Computed values

Formula & Space group & Functional & Result \\
\hline
Ba2Cu2HfS5 & C2/m & r²SCAN + spin-orbit coupling & r2SCAN band gap with spin-orbit coupling 0.41 eV \\
SrS2O6 & R3 & r²SCAN+rVV10 & DOS effective mass md* of the conduction band 1.3 m0; effective density of states for electrons at room temperature 3.7e+19 cm^-3; energy separation between the two lowest conduction bands 0.81 eV; effective mass of holes 2.6 m0; DOS effective mass m*_DOS (holes) 5.7 m0; effective density of states in the valence band at room temperature 3.4e+20 cm^-3 \\
Ti2RhGe2 & C2/m & r2SCAN meta-GGA & L* 77; colour parameter a* 0.00; b* (CIELAB color) 4; C*ab 4 \\
Ca3Te2Se & P-3m1 & r²SCAN+rVV10 & atomic volume 30 Å³/atom \\
SrCaNi4Ge2 & P-6m2 & r2SCAN meta-GGA & ε2 at 0.5 eV excluding the intraband (Drude) term 8.3; ε2 at 0.75 eV excluding the intraband (Drude) term 5.1; ε2 at 1 eV excluding the intraband (Drude) term 5.6; ε2 at 1.25 eV excluding the intraband (Drude) term 10; ε2 at 1.5 eV excluding the intraband (Drude) term 15; ε2 at 2 eV excluding the intraband (Drude) term 9.2 \\
Nb6Mo3Ru & P21/m & r2SCAN meta-GGA & average QTAIM atomic volume of Nb 15.4 Å3; average QTAIM atomic volume of Mo 18.4 Å3; average QTAIM atomic volume of Ru 19.8 Å3 \\
Ti2NbMn & P4/mmm & r2SCAN meta-GGA & bare plasma frequency ωpl 4.97 eV; √⟨v_F²⟩ 4.40 ×10⁵ m/s; λ × ρ0 9.31 ×10⁻¹⁶ Ω m²; minimum plasma frequency 3.73 eV; ħω_p (max) 5.48 eV; figure of merit ρλ along the optimal transport axis 7.60 ×10⁻¹⁶ Ω m² \\
Ba2TiO4 & P21/c & r2SCAN meta-GGA & 44 component of the elastic stiffness tensor in Voigt notation 31.3 GPa; 55 component of the elastic stiffness tensor in Voigt notation 24.3 GPa; 66 component of the elastic stiffness tensor in Voigt notation 33.9 GPa; 15 component of the elastic stiffness tensor in Voigt notation -8.0 GPa; 25 component of the elastic stiffness tensor in Voigt notation -0.9 GPa; 35 component of the elastic stiffness tensor in Voigt notation 3.7 GPa \\
Ca2CuAu3Sn4 & P-4m2 & r2SCAN meta-GGA & ε1 at 633 nm -1.2; imaginary part of the dielectric function at 633 nm 10 \\
ZnVO3F & P21/m & r²SCAN + spin-orbit coupling & VB spin splitting 0.00 meV; valence-band spin-splitting coefficient α 0.00 eV Å; spin-orbit-induced spin splitting in the conduction band 0.00 meV; conduction-band spin-splitting coefficient α 0.00 eV Å \\
Mn3W(PO4)6 & R3 & r²SCAN+U & first-order pressure coefficient of the electronic gap 87.3 meV/GPa; calculated dE_g/d ln V -6.36 eV; calculated derivative of the smallest direct gap with respect to ln V -6.45 eV; d(log moment)/d(log volume) 0.19; hydrostatic bulk modulus 72.8 GPa \\
Y10IrSb5 & Pmc21 & r²SCAN+rVV10 & atomic volume 27 Å³/atom \\
TlPaOS2 & P4/mmm & r2SCAN meta-GGA & atomic volume 24 Å³/atom \\
Ra3SrBi2O9 & P-3m1 & r2SCAN meta-GGA & average Bader charge of Ra 1.64 e; average Bader charge of Sr 1.59 e; average Bader charge of Bi 2.54 e; average Bader charge of O -1.29 e \\
MgCoTeO6 & P312 & r²SCAN+U & TCW -34 K \\
KAgZrS3 & P21/m & HSE06 hybrid DFT & calculated Eg (direct) 1.74 eV; calculated band gap in the presence of spin-orbit coupling 1.65 eV \\